First-principles data

r2SCAN predicts that a B-on-Si substitution (B_Si) in rhombohedral Ge3Si (R-3m) (1 of 8 replaced) (remark: doubtful: it includes the strain energy of another functional's geometry) has a substitution energy of 1.01 eV.

LAK gives monoclinic HfGeSi4N8 (Pm) a hole mass (harmonic mean over directions) of 1.345 m_e.

r2SCAN predicts that a neutral missing C atom (v_C) (next to 3 Si and 1 Sn) in trigonal Sn2Si3C4Ge (P3m1) (supercell of 40 atoms) has a density of states within about 0.4 eV of the Fermi level of 0.122 states/eV per atom.

PBE predicts that a neutral In vacancy in InAlPAs (R3m) (28-atom cell) (remark: doubtful: the moment doesn't fit the electron count, so bands are partly filled on this k-mesh) has a net spin moment of the cell of 0.782 μB and a largest spin moment on one atom of 0.222 μB.

PBEsol gives tetragonal ZrSnTe (100) (P4/nmm) (8.2-Å-thick slab) (remark: doubtful) a density of states within about 0.2 eV of the Fermi level of 0.367 states/eV per atom.

r2SCAN gives hexagonal ThAl3 (P6_3/mmc) a density of states within about 0.4 eV of the Fermi level of 0.456 states/eV per atom.

PBEsol gives rock-salt europium(II) sulfide (Fm-3m) a density of states within about 0.4 eV of the Fermi level of 0.853 states/eV per atom, a spin polarisation near the Fermi level of 80.97 % and a largest spin moment on one atom of 6.741 μB.

r2SCAN+SOC gives cubic TiMoRe2 (110) (Fm-3m) (4.4-Å-thick slab) (remark: doubtful) a density of states within about 0.2 eV of the Fermi level of 0.837 states/eV per atom.